## KAgF4 in I4/mcm, neutral Ag interstitial, 24-atom cell
TM results
net spin magnetisation per cell: 1 Bohr magnetons
largest local spin magnetic moment μ_spin: 0.130 Bohr magnetons

## monoclinic CdZnGeO4 in Cm, N_O (site 4 of 8), 6.25% N
AM05 results
net spin magnetisation per cell: 1 Bohr magnetons
largest local spin magnetic moment μ_spin: 0.566 Bohr magnetons

## trigonal RbMgSbBr6 in P312, Te_Br, 16.7% Te
PBEsol+D3(BJ) results
remark: doubtful: the k-mesh, or the interpolation on it, may be too coarse
net spin magnetisation per cell: 0.499 Bohr magnetons
largest local spin magnetic moment μ_spin: 0.164 Bohr magnetons

## scheelite-type YVO4, Zn_V, 1 in 4
LDA results
remark: doubtful: the moment doesn't fit the electron count, so bands are partly filled on this k-mesh
net spin magnetisation per cell: 1.696 Bohr magnetons
largest local spin magnetic moment μ_spin: 0.503 Bohr magnetons